First-principles data

B1WC predicts that Mg2SnS4 (I-42m) has a theoretical min. direct gap of 3.589 eV. As measured, Mg2SnS4 (orthorhombic, Pnma) has a band gap of 2.05 eV (approximate).
DFT-r2SCAN predicts that La2FeAlO6 (No. 12) has a lattice parameter a of 9.449 Å, a b-axis lattice constant of 5.447 Å, a unit-cell parameter c of 5.496 Å, a ρ of 6.580 g/cc, a ⟨dNN⟩ of 2.014 Å and a lattice parameter β (conventional cell) of 125.4 deg.
DFT-PBEsol gives C24H14N2O2S2 (No. 14) (remark: doubtful: it includes the strain energy of another functional's geometry) a formation enthalpy of -0.06 eV per atom.
HSE06+D3(BJ) predicts that PdNb2Se6 (No. 12) ((100)-plane biaxial strain: -1.5%) has a near-Fermi-level density of states (DOS, window half-width ≈ 0.2 eV) of 0.116 states/eV per atom.
DFT-r2SCAN predicts that Nb4CrMoB4 (No. 83) has a ρ of 7.904 g/cc, a ⟨dNN⟩ of 2.194 Å, a lattice parameter a of 6.025 Å, a unit-cell parameter c of 3.258 Å and a mean Mo-site bond distance (CN = 12) of 2.665 Å.
DFT-HSE06 predicts that magnesium dicarbide (No. 136) has a theoretical energy band gap of 3.79 eV.
r²SCAN+rVV10 predicts that IrZrTe4 (P2/m) has a mean Zr-site bond distance (CN = 6) of 2.868 Å.
BLYP gives Y2AuZn (No. 225) a theoretical energy band gap of 0.00 eV.
DFT-HSE06 predicts that SrHOF (No. 186) has a theoretical min. direct gap of 6.615 eV.
optB88-vdW gives W3TaS6Se2 (No. 156) a near-Fermi-level density of states (DOS, window half-width ≈ 0.4 eV) of 0.195 states/eV per atom.
PET-OMat-S (machine-learned potential) predicts that NbV2W9 (No. 71) ([010], [001] shear strain component = +3.6%) has an E_strained − E_unstrained of 6.062 meV atom⁻¹ and a shearing stress of 3.469 GPa.
PBEsol+SOC gives In2PbFeCl6 (No. 148) a magnetic moment per atom of 0.40 μ_B/atom.
DFT-PBEsol predicts that TaV7 (No. 139) ([001], [100] shear strain component = +4.5%) has a near-Fermi-level density of states (DOS, window half-width ≈ 0.2 eV) of 1.710 states/eV per atom and a shearing stress of 1.098 GPa.
DFT-r2SCAN gives LaFeCuAl5 (No. 44) a formation enthalpy of -0.34 eV per atom.
DFT-r2SCAN predicts that SrCu4Ge3 (No. 123) has a theoretical energy band gap of 0.00 eV.
MACE-MPA-0 (machine-learned potential) predicts that Zr3Ta3In2 (No. 107) has a lowest optical phonon frequency at Γ (imaginary shown as negative) of 74.77 cm⁻¹.